1. Li2SiO3 (C2221): r2SCAN, static, by perturbation theory powder's static d 0.22 pm/V, largest static d for like polarisations 0.30 pm/V
2. I2O5 (Pc): r2SCAN, static, by perturbation theory powder's static d 11.91 pm/V, largest static d for like polarisations 17.21 pm/V